Computed values

amorphous SiO2 with 4.1 Si-CH3 groups/nm², O atom (in C2H4O2; bonded to C, and to Si of the surface) of reacted acetic acid (turned into C3H7O2 (with CH3 from the slab, on Si)), adsorbed at a surface density of 0.69 × 10¹⁴ per cm² by HSE06 ΔSCF on r2SCAN+rVV10 geometries (remark: its lab check passed, but had no case like this; one small patch, and a learned potential made the glass; other products may be lower) => O 1s XPS binding energy referred to the vacuum level of the surface before adsorption and calibrated to a single measured peak 536.71 eV, XPS chemical shift of O 1s from the substrate component -0.57 eV
Si(100)-(2×1), with one OH and one H on each dimer, and every OH on the same side of the row, O atom (bonded to 2 Si of the surface) of reacted MeSO3H (split into CH4O2S (with no bond to the surface) and O (on Si)), coverage 0.85 per nm² by PBEsol ΔSCF on r2SCAN+rVV10 geometries (remark: its lab check passed, but had no case like this; other products may be lower) => O 1s XPS binding energy referred to the vacuum level of the surface before adsorption and calibrated to a single measured peak 535.72 eV
clean monoclinic HfO2(001) slab, surface O atom (bonded to 3 Hf; 1.7 Å below the surface's top heavy atom; one of 4 alike) by HSE06 ΔSCF on r2SCAN+rVV10 geometries (remark: its lab check passed, but had no case like this; the surface is metastable, as it has a lower form) => O 1s binding energy (referenced to the vacuum level, calibrated to one measured line) 536.33 eV, XPS chemical shift of O 1s from the substrate component 0.28 eV
hydroxylated α-Al2O3(0001) termination with 15.3 μ-OH/nm², surface O atom (bonded to H and 2 Al, and to Hf of the adsorbate; donating 2 H bonds to O; level with the adsorbate-free surface's top heavy atom; O-Al 1.91 to 2.02 Å, O-adsorbate Hf 2.18 Å) beside the adsorbed product of the step O-H* + HfI4 → O-HfI3* + HI, adsorbed at a surface density of 0.73 × 10¹⁴ per cm² by PBEsol ΔSCF on r2SCAN+rVV10 geometries (remark: its lab check passed, but had no case like this; the product may have lower forms) => O 1s XPS binding energy referred to the vacuum level of the surface before adsorption and calibrated to a single measured peak 536.23 eV, XPS chemical shift of O 1s from the substrate component 1.89 eV
H/Ru(0001) (1 ML, fcc hollow), O atom (bonded to N) of intact adsorbed NO, adsorbed at a surface density of 0.99 × 10¹⁴ per cm² by RPBE ΔSCF on r2SCAN+rVV10 geometries (remark: a bond of the surface opens) => O 1s core-level binding energy relative to EF (calibrated against one experimental peak) 530.53 eV
Mo(110), with half a layer of O in threefold hollows (2×1), O atom (bonded to C, and to 2 Mo of the surface) of intact adsorbed MeCHO, coverage 0.89 per nm² by r2SCAN ΔSCF on r2SCAN+rVV10 geometries => O 1s core-level binding energy relative to EF (calibrated against one experimental peak) 531.12 eV
bare a-InGaZnO4, surface O atom (bonded to Ga, and to Mo of the adsorbate; 0.3 Å above the adsorbate-free surface's top heavy atom) beside reacted MoO2Cl2 (split into ClMoO2 (on Ga and O) and Cl (on Zn)), adsorbed at a surface density of 0.86 × 10¹⁴ per cm² by PBEsol ΔSCF on r2SCAN+rVV10 geometries (remark: its lab check passed, but had no case like this; one small patch, and a learned potential made the glass; other products may be lower; less sure, as electrons probably drifted into a level that the hole pulls down) => O 1s XPS binding energy referred to the vacuum level of the surface before adsorption and calibrated to a single measured peak 537.91 eV, XPS chemical shift of O 1s from the substrate component 1.82 eV
hydroxylated m-ZrO2(001) slab with 7.5 bridge-bonded OH per nm² of surface, surface O atom (bonded to 2 Zr, and to Mo of the adsorbate; 0.2 Å below the adsorbate-free surface's top heavy atom) beside the adsorbed product of the step O-H* + MoO2Cl2 → O-MoO2Cl* + HCl, adsorbed at a surface density of 0.93 × 10¹⁴ per cm² by PBEsol ΔSCF on r2SCAN+rVV10 geometries (remark: its lab check passed, but had no case like this; the product may have lower forms) => O 1s XPS binding energy referred to the vacuum level of the surface before adsorption and calibrated to a single measured peak 535.76 eV, XPS chemical shift of O 1s from the substrate component 0.63 eV
bare W(110), O atom (bonded to 3 W of the surface) of reacted NO (split into N (on W) and O (on W)), coverage 0.88 per nm² by PBEsol ΔSCF on r2SCAN+rVV10 geometries (remark: its lab check passed, but had no case like this; other products may be lower) => O 1s core-level binding energy relative to EF (calibrated against one experimental peak) 530.83 eV
clean β-Si3N4(0001) slab, O atom (bonded to O, and to Si of the surface) of intact adsorbed O2, adsorbed at a surface density of 0.67 × 10¹⁴ per cm² by r2SCAN ΔSCF on r2SCAN+rVV10 geometries (remark: its lab check passed, but had no case like this; the surface is metastable, as it has a lower form; at best metastable, as a reacted form is lower; less sure, as electrons probably drifted into a level that the hole pulls down) => O 1s XPS binding energy referred to the vacuum level of the surface before adsorption and calibrated to a single measured peak 537.08 eV